Calculated properties

[PET-MAD-S 1.6+D3(BJ) (machine-learned potential)] Zn₃HgS₃Te (R3m), +0.8% strain applied along the [1-100] axis: E_strain = 0.220 meV/atom, σ (uniaxial, tension positive) = 0.450 GPa
[mBEEF] GeSi₃ (P3m1), under biaxial strain of -1.2% in the (0001) plane: E_strain = 5.017 meV/atom, average in-plane stress (σ_xx + σ_yy)/2 (tensile > 0) = -3.204 GPa
[GGA-PBEsol] Ga₂In₃P₄Sb (Cm), strained +1.5% in shear between [100] and [010]: E_strain = 0.476 meV/atom, shear stress = 0.410 GPa
[AM05] zinc-blende GaSb, strained +2.25% in shear between [110] and [001]: E_strain = 1.713 meV/atom, shear stress = 0.869 GPa
[r²SCAN] CoCr₂ (Fd-3m), under biaxial strain of -1% in the (111) plane: E_strain = 3.142 meV/atom, average in-plane stress (σ_xx + σ_yy)/2 (tensile > 0) = -4.468 GPa
[r²SCAN] BiGaF6 (R-3), +1% biaxial strain in the (11-20) plane: E_strain = 0.551 meV/atom, average in-plane stress (σ_xx + σ_yy)/2 (tensile > 0) = 0.642 GPa
[MACE-MPA-0 (machine-learned potential)] AgTi₂ (I4/mmm), -2% strain applied along the [100] axis: E_strain = 3.249 meV/atom, σ (uniaxial, tension positive) = -3.014 GPa
[non-SCC DFTB (tight binding)] SiO₂ (P6₃22), strained +2.25% in shear between [11-20] and [1-100]: E_strain = 0.860 meV/atom, shear stress = 0.895 GPa